| Formula | Symmetry | Method | Formation energy [eV/atom] |
|---|---|---|---|
| Cd4Zn6Se3STe6 | Cm | r2SCAN | -0.6 |